crystal & space group & theory & G-modulus [GPa] & Young modulus [GPa] \\
\hline
AcPtAl3 & I4mm & r²SCAN & 48 & 123 \\
PdCu$_5$Ga$_2$ & Pbam, orthorhombic & r²SCAN & 46 & 124 \\
Li$_2$ZrCl$_6$ & P-31m, trigonal & r²SCAN & 19 & 47 \\
Mg$_5$SeS$_4$ & R-3m, rhombohedral & r2SCAN+rVV10 & 56 & 136 \\
Li$_2$ZnSi & P6$_3$/mmc, hexagonal & r²SCAN & 46 & 105 \\
Hf$_6$C$_5$O & C2/m, monoclinic & r²SCAN & 191 & 455 \\
PbGe3Te4 & R3m & r2SCAN+rVV10 & 19 & 48 \\
BiTiRuO6 & P312 & r²SCAN & 67 & 174 \\
CsNa2Be6(BO3)5 & C2 & r²SCAN & 42 & 111 \\
Ag$_2$GeS$_3$ & Cmc2$_1$, orthorhombic & r²SCAN & 14 & 40 \\
CuCd$_4$Se$_5$ & I-4, tetragonal & r²SCAN & 13 & 35 \\
Sr3Ni4In4 & I-43m & r²SCAN & 30 & 77 \\
CaNb3O6 & Immm & r2SCAN+rVV10 & 97 & 248 \\
Cs$_2$Ce$_2$Se$_5$ & Cmce, orthorhombic & r2SCAN+rVV10 & 16 & 42 \\
WTeSe & P-3m1 & r2SCAN+D4 & 33 & 79 \\
Hf2NbMn3 & P63/mmc & r²SCAN & 66 & 163 \\
Y$_3$Bi$_2$Te & P-3m1, trigonal & r2SCAN+rVV10 & 37 & 93 \\
MgZnTeSe & Pca2$_1$, orthorhombic & r²SCAN & 20 & 53 \\
PoO$_2$ & Fm-3m, cubic & r2SCAN+rVV10 & 84 & 220 \\
Ga$_{27}$As$_{25}$N$_2$ & P1, triclinic & r²SCAN & 49 & 121 \\
In$_3$AsTe$_6$ & P-1, triclinic & r2SCAN+rVV10 & 9 & 25 \\
WMoO$_4$ & Cmmm, orthorhombic & r2SCAN+U & 100 & 261 \\
Hf$_2$Zr$_2$O & P4/mmm, tetragonal & PBEsol & 77 & 195 \\
YRuCu & Imma, orthorhombic & r²SCAN & 47 & 128 \\
BaZnBiAs & I4/mmm & r2SCAN+rVV10 & 30 & 74 \\
ThRh$_4$Zn$_3$ & R-3m, rhombohedral & r²SCAN & 36 & 101 \\
Y$_3$Te$_2$S & P-3m1, trigonal & r2SCAN+rVV10 & 33 & 87 \\
YSc$_3$O$_6$ & P2$_1$/m, monoclinic & r²SCAN & 91 & 235 \\
β-Nb$_2$N & P-31m, trigonal & r²SCAN & 135 & 348 \\
Ca$_3$CoN$_3$ & P6$_3$/m, hexagonal & r²SCAN & 52 & 129 \\
Sr$_2$Al$_3$Ge & P-6m2, hexagonal & r²SCAN & 32 & 78 \\
NaBa$_2$O & Cmme, orthorhombic & r²SCAN & 5 & 14 \\